DFT results

Compound, System, Theory, Remark, Vacuum level of the positively polarized surface relative to the negatively polarized surface [eV]
unsupported 8-cation-layer (011) slab cleaved from ferroelectric o-ZrO2 (Pca21), "c-axis polarization, NH-for-O substitution on both sides of the slab (1 per side, cell area 38 Å²)", r²SCAN on r²SCAN+rVV10 geometries, not checked against measurements; it may have no barrier to the lower form; sensitive to the arrangement of H; only metastable, -1.07
a free-standing (0001) film of 2 cation layers cut from wurtzite (P63mc) AlN, "2×2 cell, with 3 × (F⁻ added on the positive face and H⁺ added on the negative face) per 33 Å² cell", PBEsol on r²SCAN+rVV10 geometries, not checked against measurements; sensitive to the arrangement of H, 3.04
free-standing wurtzite (P6_3mc) ZnO(0001) slab with 6 cation layers, "2×2 in-plane cell, positive termination decorated with Cl⁻ and negative termination with H⁺, 3 of each per 36 Å²", LDA on r²SCAN+rVV10 geometries, "not checked against measurements; unsure, as the film's gap is nearly or fully closed in r2SCAN+rVV10; sensitive to the arrangement of H", 5.38
unsupported 8-cation-layer (011) slab cleaved from ferroelectric o-Hf0.5Zr0.5O2 (Pca21), "polarization along c, alternating Hf and Zr planes, 3 O replaced by NH per 37 Å² cell on each surface", r²SCAN+rVV10, not checked against measurements; it may have no barrier to the lower form; sensitive to the arrangement of H; only metastable, -0.63
5-cation-layer free-standing R3 HfO2(111) slab, "a × b × c = 5.1 × 5.1 × 5.1 Å for indexing, each face covered with 1 HF per 44 Å² surface cell, faces identified by the polarization of the as-cut slab", LDA on r²SCAN+rVV10 geometries, "not checked against measurements; the film left that phase as it relaxed, and what it became depends on the search; sensitive to the arrangement of H", 0.00